First-principles data

We ran r2SCAN meta-GGA on orthorhombic PtNiCo4 (space group Pmmm) and found that its shortest Co–Ni bond length is 2.41 Å, its shortest Co–Co bond length is 2.46 Å and its shortest Pt–Pt bond length is 2.58 Å.

When triclinic C16H12BrNO5S (space group P-1) is calculated with r²SCAN+rVV10, the shortest C–H bond length is 1.08 Å, the shortest C–O bond length is 1.21 Å, the shortest C–C bond length is 1.38 Å, the shortest C–N bond length is 1.41 Å, the shortest O–S bond length is 1.43 Å and the shortest C–Br bond length is 1.90 Å.

When MnInF4 (space group P-1) is calculated with r²SCAN+U, the shortest Mn–F bond length is 2.06 Å and the shortest In–F bond length is 2.14 Å.

When hexagonal ZnCrMg14 (space group P-6m2) is calculated with r2SCAN meta-GGA, the shortest Mg–Mg bond length is 3.06 Å, the shortest Mg–Zn bond length is 3.06 Å and the shortest Mg–Cr bond length is 3.09 Å.

When LaAuZn2Ga (space group Imm2) is calculated with r2SCAN meta-GGA, the shortest Zn–Ga bond length is 2.45 Å, the shortest Zn–Zn bond length is 2.58 Å, the shortest Au–Ga bond length is 2.59 Å and the shortest La–Ga bond length is 3.35 Å.

When orthorhombic BaTlO2Br (space group Cmcm) is calculated with r2SCAN meta-GGA, the shortest Tl–O bond length is 1.98 Å, the shortest Ba–O bond length is 2.85 Å and the shortest Tl–Br bond length is 3.09 Å.

When orthorhombic GaLaSr2Se5 (space group Cmc21) is calculated with r²SCAN+rVV10, the shortest Ga–Se bond length is 2.35 Å, the shortest La–Se bond length is 2.90 Å and the shortest Sr–Se bond length is 3.09 Å.

We ran r2SCAN meta-GGA on half-Heusler NiMnAs and found that its shortest Mn–Ni bond length is 2.43 Å and its shortest Ni–As bond length is 2.43 Å.

We ran r2SCAN meta-GGA on tetragonal PtBaSi3 (space group I4mm) and found that its shortest Pt–Si bond length is 2.46 Å and its shortest Ba–Si bond length is 3.31 Å.

When rhombohedral BaSeF6 (space group R-3m) is calculated with r2SCAN meta-GGA, the shortest Se–F bond length is 1.94 Å and the shortest Ba–F bond length is 2.80 Å.

We ran r2SCAN meta-GGA on monoclinic YbSrF5 (space group C2/c) and found that its shortest Yb–F bond length is 2.21 Å and its shortest Sr–F bond length is 2.53 Å.

When trigonal Cm2O2(CN2) (space group P-3m1) is calculated with r2SCAN meta-GGA, the shortest C–N bond length is 1.23 Å and the closest curium–oxygen separation is 2.32 Å.

When trigonal RuSnCaO6 (space group P-31c) is calculated with r2SCAN meta-GGA, the shortest Ru–O bond length is 1.92 Å, the shortest Sn–O bond length is 2.06 Å and the shortest Ca–O bond length is 2.38 Å.

When monoclinic Ba4SbPCl2 (space group P2/m) is calculated with r²SCAN+rVV10, the shortest Ba–P bond length is 3.20 Å, the shortest Ba–Cl bond length is 3.33 Å and the shortest Ba–Sb bond length is 3.34 Å.

When cubic NaBC4N4 (space group Fd-3m) is calculated with r2SCAN meta-GGA, the shortest C–N bond length is 1.15 Å, the shortest B–C bond length is 1.58 Å and the shortest Na–N bond length is 2.37 Å.

We ran r²SCAN+U on monoclinic Nb2CoCa3O9 (space group P21/c) and found that its shortest Nb–O bond length is 1.91 Å, its shortest Co–O bond length is 2.09 Å and its shortest Ca–O bond length is 2.33 Å.

We ran r2SCAN meta-GGA on Hf4AlC2Se (space group P-6m2) and found that its shortest Hf–C bond length is 2.27 Å, its shortest Hf–Se bond length is 2.74 Å and its shortest Hf–Al bond length is 3.01 Å.

We ran r2SCAN meta-GGA on cubic MgSr4Sb3O12 (space group Im-3m) and found that its shortest Sb–O bond length is 1.96 Å, its shortest Mg–O bond length is 2.08 Å and its shortest Sr–O bond length is 2.86 Å.

We ran r2SCAN meta-GGA on orthorhombic In2RhLa5 (space group Pbam) and found that its shortest La–Rh bond length is 2.73 Å and its shortest La–In bond length is 3.33 Å.

When tetragonal Rh2YEuB2N2 (space group P4mm) is calculated with r2SCAN meta-GGA, the shortest B–N bond length is 1.45 Å, the shortest Rh–B bond length is 2.18 Å, the shortest Y–N bond length is 2.33 Å and the shortest Eu–N bond length is 2.38 Å.

When trigonal SnCaF6 (space group P312) is calculated with r2SCAN meta-GGA, the shortest Sn–F bond length is 1.97 Å and the shortest Ca–F bond length is 2.26 Å.

When CsAgMn2Cl6 (space group C2/c) is calculated with r²SCAN+U+rVV10, the shortest Mn–Cl bond length is 2.43 Å, the shortest Ag–Cl bond length is 2.62 Å and the shortest Cs–Cl bond length is 3.43 Å.

When trigonal CrZnAgF6 (space group P-31c) is calculated with r²SCAN+U, the shortest Cr–F bond length is 1.92 Å, the shortest Zn–F bond length is 2.04 Å and the shortest Ag–F bond length is 2.46 Å.

We ran r2SCAN meta-GGA on orthorhombic Pt2Co (space group Pnma) and found that its shortest Co–Pt bond length is 2.62 Å.

We ran r2SCAN meta-GGA on tetragonal InPd7Te2 (space group I4/mmm) and found that its shortest Pd–Te bond length is 2.68 Å, its shortest Pd–In bond length is 2.82 Å and its shortest Pd–Pd bond length is 2.82 Å.

We ran r²SCAN+rVV10 on orthorhombic NpSb2 (space group Cmce) and found that its shortest Sb–Sb bond length is 2.86 Å and its shortest Np–Sb bond length is 3.14 Å.

We ran r2SCAN meta-GGA on orthorhombic Mo3WTa2 (space group Cmmm) and found that its shortest W–Mo bond length is 2.74 Å and its shortest Ta–Mo bond length is 2.76 Å.

We ran r2SCAN meta-GGA on tetragonal Al3GaCu4La2 (space group P-4m2) and found that its shortest Cu–Al bond length is 2.48 Å, its shortest Cu–Ga bond length is 2.51 Å and its shortest La–Cu bond length is 3.28 Å.

When orthorhombic La2O5C (space group Ama2) is calculated with r2SCAN meta-GGA, the shortest C–O bond length is 1.28 Å and the shortest La–O bond length is 2.42 Å.

We ran r2SCAN meta-GGA on hexagonal FeZr3Sc3Te2 (space group P-62m) and found that its shortest Zr–Fe bond length is 2.63 Å and its shortest Sc–Te bond length is 3.03 Å.

We ran r2SCAN meta-GGA on orthorhombic Mo2ZrB4 (space group Immm) and found that its shortest B–B bond length is 1.83 Å, its shortest Mo–B bond length is 2.33 Å and its shortest Zr–B bond length is 2.47 Å.

When cubic Cu4CaGe (space group F-43m) is calculated with r2SCAN meta-GGA, the shortest Cu–Cu bond length is 2.49 Å, the shortest Ca–Cu bond length is 2.93 Å and the shortest Cu–Ge bond length is 2.93 Å.